* NiCoTa₄ (space group Cmme), superlattice with 1/1 periodicity: LAK density of states within about 0.4 eV of the Fermi level 0.857 states/eV per atom
* LaAg2AlIn (space group I4mm), 1 + 1 superlattice: PBEsol density of states within about 0.4 eV of the Fermi level 0.618 states/eV per atom
* NiCoPtIr₃ (space group Pc), superlattice with 2/2 periodicity: PBEsol density of states within about 0.4 eV of the Fermi level 1.260 states/eV per atom, spin polarisation near the Fermi level -20.42 %, largest spin moment on one atom 1.936 μB
* Ni₆SnMn (space group P4/mmm), superlattice with 1/1 periodicity: PBEsol density of states within about 0.4 eV of the Fermi level 1.041 states/eV per atom, spin polarisation near the Fermi level 10.17 %, largest spin moment on one atom 3.080 μB, magnetocrystalline anisotropy (positive for an easy axis) 0.026 meV/atom, magnetocrystalline anisotropy per volume (positive for an easy axis) 0.353 MJ/m³, orbital moment of the most magnetic element 0.018 μB
* Pd₄Ni₃Mo (space group P-4m2): BLYP density of states within about 0.4 eV of the Fermi level 1.259 states/eV per atom
* L12 TiPd3 (space group Pm-3m): HSE06 density of states within about 0.4 eV of the Fermi level 0.547 states/eV per atom
* Sc3BiSbTe (space group P2/m), 1 + 1 superlattice: HSE12 density of states within about 0.4 eV of the Fermi level 0.309 states/eV per atom
* NiAs-type aluminium arsenide (space group P6₃/mmc): HSE06 density of states within about 0.4 eV of the Fermi level 0.167 states/eV per atom
* Al₂Gd (space group Fd-3m): MS1 density of states within about 0.4 eV of the Fermi level 0.444 states/eV per atom, spin polarisation near the Fermi level -9.02 %, largest spin moment on one atom 7.080 μB
* CdTiGa2 (space group P4/mmm): rev-vdW-DF2 density of states within about 0.4 eV of the Fermi level 0.407 states/eV per atom
* HgAgHf₄N₂ (space group P-3m1), superlattice with 2/2 periodicity: r2SCAN density of states within about 0.4 eV of the Fermi level 0.399 states/eV per atom
* PtSiGe (space group P4/nmm), superlattice with 1/1 periodicity: SCAN density of states within about 0.4 eV of the Fermi level 0.324 states/eV per atom
* Zr4MnFeZn2 (space group Pmma), 2 + 2 superlattice: PBEsol density of states within about 0.4 eV of the Fermi level 0.754 states/eV per atom
* Pd₂V₅Nb₅ (space group Pmmm), superlattice with 1/1 periodicity: WC density of states within about 0.4 eV of the Fermi level 1.188 states/eV per atom
* Y2Co3RuSi4 (space group P-4m2): HSE06 density of states within about 0.4 eV of the Fermi level 0.363 states/eV per atom, spin polarisation near the Fermi level 15.07 %
* Hf₆CN (space group P312): PBEsol density of states within about 0.4 eV of the Fermi level 0.698 states/eV per atom
* AgCd₂Li₂ (space group P4/m), superlattice with 1/1 periodicity: PBEsol density of states within about 0.4 eV of the Fermi level 0.306 states/eV per atom
* AuZnNi₈Sc₂ (space group P-4m2), superlattice with 2/2 periodicity: mBEEF density of states within about 0.4 eV of the Fermi level 0.763 states/eV per atom
* GaAlCr₅Mo (space group Pmm2), superlattice with 1/1 periodicity: LDA density of states within about 0.4 eV of the Fermi level 0.663 states/eV per atom
* Tl₆Zr (space group Fm-3m): r2SCAN-L density of states within about 0.4 eV of the Fermi level 0.556 states/eV per atom
* Ti₂C (dititanium carbide) (space group Fd-3m): r2SCAN density of states within about 0.4 eV of the Fermi level 0.503 states/eV per atom
* Ba2Mg4CoPt (space group C2/m), 2 + 2 superlattice: r2SCAN density of states within about 0.4 eV of the Fermi level 0.548 states/eV per atom, spin polarisation near the Fermi level -4.53 %, largest spin moment on one atom 1.647 μB
* AgCuCo₂W₂Ti₂ (space group Pm), superlattice with 2/2 periodicity: BEEF-vdW density of states within about 0.4 eV of the Fermi level 0.827 states/eV per atom
* YCu3AsP (space group P-3m1), 2 + 2 superlattice: SCAN+rVV10 density of states within about 0.4 eV of the Fermi level 0.096 states/eV per atom
* Rh₂IrCoMo₂Ta₂ (space group Pmmm), superlattice with 1/1 periodicity: HSE06 density of states within about 0.4 eV of the Fermi level 0.588 states/eV per atom, shear modulus (Hill average) 118.5 GPa, Young's modulus (Hill average) 312.2 GPa, Poisson's ratio (Hill average) 0.317, longitudinal speed of sound in a polycrystal 5.535 km/s, transverse speed of sound in a polycrystal 2.864 km/s
* Ni₃Pt₄Mn (space group I4/mmm): PBEsol density of states within about 0.4 eV of the Fermi level 1.335 states/eV per atom, spin polarisation near the Fermi level -3.30 %, largest spin moment on one atom 3.249 μB
* CdTe (cadmium(II) telluride) (space group P6₃/mmc): WC density of states within about 0.4 eV of the Fermi level 0.331 states/eV per atom
* TaSe₂ (tantalum(IV) selenide) (space group R-3m): rev-vdW-DF2 density of states within about 0.4 eV of the Fermi level 0.490 states/eV per atom
* In₄Sr₃BaAs₂P₂ (space group Cm), superlattice with 2/2 periodicity: HISS (remark: doubtful) density of states within about 0.4 eV of the Fermi level 0.167 states/eV per atom
* AuCdTi₄ (space group Pmmn), superlattice with 2/2 periodicity: mBEEF density of states within about 0.4 eV of the Fermi level 0.882 states/eV per atom
* NbTaSe₂S₂ (space group Cm), superlattice with 1/1 periodicity: r2SCAN+rVV10 density of states within about 0.4 eV of the Fermi level 0.487 states/eV per atom
* PdNiMgSrSi₂ (space group P2/m), superlattice with 1/1 periodicity: HSE06 density of states within about 0.4 eV of the Fermi level 0.318 states/eV per atom